Calculated properties

magnesium cadmium zinc telluride Mg<sub>2</sub>CdZnTe<sub>4</sub> [No. 25] by TASK -> CBM effective mass 0.21 m_0